Calculated properties

| crystal | symmetry | method | remark | bulk modulus B [GPa] | experiment |
|---|---|---|---|---|---|
| CdY | Pm-3m | DFT-PBEsol | - | 65 | - |
| HfW2N | P4/nmm | DFT-PBEsol | - | 294 | - |
| FeNiSn | F-43m | DFT-PBEsol | - | 129 | - |
| HfZr4In | P4/mmm | PET-OMat-S (machine-learned potential) | - | 86 | - |
| BeZrIrAl | F-43m | DFT-r2SCAN | - | 176 | - |
| Hf3Al | Pm-3n | PET-OMat-S (machine-learned potential) | - | 108 | - |
| ordered Ba0.5Sr0.5PbSe2 | P2/m | DFT-PBEsol | - | 48 | - |
| Mg2GaN | R-3m | DFT (LDA) | - | 70 | - |
| 4H-SiC | - | DFT-PBEsol | - | 222 | bulk modulus = 220 GPa (4H, 300 K) |
| FeNi2Sb | Fm-3m | DFT-r2SCAN | not the ground state | 164 | - |
| Rb | Im-3m | PBEsol+D3 | - | 4 | bulk modulus = 2.5 GPa (bcc) |
| Ca2Ag5Al2 | P4/mmm | PET-OMAD-S (machine-learned potential) | - | 65 | - |
| Mg2NiO3 | P-3m1 | rigid-ion Morse (force field) | - | 176 | - |
| KrF3 | P21/c | rVV10 | - | 16 | - |
| Na2CaBe2F8 | R-3m | PET-MAD-S 1.6 (machine-learned potential) | - | 62 | - |
| Tl2MnSnTe4 | I-42m | DFT-PBEsol | - | 27 | - |
| Ag2MgCl2Br2 | Cmmm | DFT-r2SCAN | - | 33 | - |
| LuGeSi | Cmcm | MACE-MPA-0 (machine-learned potential) | - | 89 | - |
| CsTlHg2Sb2 | P-3m1 | DFT-PBEsol | - | 26 | - |
| Ga3Al4As6Sb | Imm2 | PET-MAD-S 1.6 (machine-learned potential) | - | 64 | - |
| HfZrAl | P63/mmc | BEEF-vdW | - | 110 | - |
| LiBC4N4 | P-43m | DFT-HSE06 | - | 29 | - |
| Dy2Pd3ZnSi4 | P-4m2 | MACE-MPA-0 (machine-learned potential) | - | 122 | - |
| La2Ni3MnSi4 | P-4m2 | DFT-r2SCAN | - | 115 | - |